Calculated properties

With r2SCAN, we obtain for TaNb2Ti2N5 [P3m1] a resistivity from phonons at 300 K (in the basal plane) of 46.84 μΩ cm, a resistivity from phonons at 300 K (along c) of 284.2 μΩ cm, an electron-phonon coupling constant λ of 0.617 and an electrons' mean free path at 300 K of 4.159 nm.
With r2SCAN, we obtain for Ti4SbN2S [P-6m2] (on the lattice of Ti4AsN2S) a resistivity from phonons at 300 K (in the basal plane) of 17.84 μΩ cm, a resistivity from phonons at 300 K (along c) of 28.24 μΩ cm, an electron-phonon coupling constant λ of 0.276 and an electrons' mean free path at 300 K of 8.852 nm.
Calculations on Ta<sub>3</sub>CN<sub>2</sub> [P-62m, No. 189] with PBEsol yield a resistivity from phonons at 300 K (in the basal plane) of 16.27 μΩ cm, a resistivity from phonons at 300 K (along c) of 40.42 μΩ cm, an electron-phonon coupling constant λ of 0.323 and an electrons' mean free path at 300 K of 6.271 nm.
Calculations on AuSb [P6<sub>3</sub>/mmc, No. 194] with r2SCAN (remark: doubtful: two programs disagree under PBEsol) yield a resistivity from phonons at 300 K (in the basal plane) of 16.80 μΩ cm, a resistivity from phonons at 300 K (along c) of 16.23 μΩ cm and an electron-phonon coupling constant λ of 0.812.
Calculations on AuRh3 [P-6m2] with PBEsol yield a resistivity from phonons at 300 K (in the basal plane) of 18.14 μΩ cm, a resistivity from phonons at 300 K (along c) of 22.06 μΩ cm, an electron-phonon coupling constant λ of 0.544 and an electrons' mean free path at 300 K of 3.160 nm.
With PBEsol, we obtain for Ti2HfSb [P4/mmm] (on the lattice of Ti2NbSb) a resistivity from phonons at 300 K (in the basal plane) of 48.15 μΩ cm, a resistivity from phonons at 300 K (along c) of 43.40 μΩ cm, an electron-phonon coupling constant λ of 0.505 and an electrons' mean free path at 300 K of 2.886 nm.
Calculations on Ca2AuB [R3m] with PBEsol yield a resistivity from phonons at 300 K (in the basal plane) of 22.71 μΩ cm, a resistivity from phonons at 300 K (along c) of 64.61 μΩ cm, an electron-phonon coupling constant λ of 0.399 and an electrons' mean free path at 300 K of 6.383 nm.
Calculations on Nb3VGa2C2 [P3m1] with r2SCAN yield a resistivity from phonons at 300 K (in the basal plane) of 21.98 μΩ cm, a resistivity from phonons at 300 K (along c) of 72.28 μΩ cm, an electron-phonon coupling constant λ of 0.476 and an electrons' mean free path at 300 K of 4.853 nm.
Calculations on W<sub>3</sub>N<sub>2</sub> [R-3c, No. 167] with r2SCAN yield a resistivity from phonons at 300 K (in the basal plane) of 87.14 μΩ cm, a resistivity from phonons at 300 K (along c) of 114.9 μΩ cm, an electron-phonon coupling constant λ of 1.334 and an electrons' mean free path at 300 K of 1.807 nm.
With PBEsol, we obtain for BaYZn2Ge2 [P-3m1] (on the lattice of BaCaZn2Ge2) a resistivity from phonons at 300 K (in the basal plane) of 62.77 μΩ cm, a resistivity from phonons at 300 K (along c) of 322.2 μΩ cm, an electron-phonon coupling constant λ of 0.714 and an electrons' mean free path at 300 K of 2.460 nm.
With r2SCAN, we obtain for W2InSi3 [P4mm] a resistivity from phonons at 300 K (in the basal plane) of 26.75 μΩ cm, a resistivity from phonons at 300 K (along c) of 514.7 μΩ cm, an electron-phonon coupling constant λ of 0.274 and an electrons' mean free path at 300 K of 6.228 nm.
Calculations on SrPd3Au2 [P6/mmm] with r2SCAN yield a resistivity from phonons at 300 K (in the basal plane) of 27.93 μΩ cm, a resistivity from phonons at 300 K (along c) of 9.034 μΩ cm, an electron-phonon coupling constant λ of 0.286 and an electrons' mean free path at 300 K of 13.27 nm.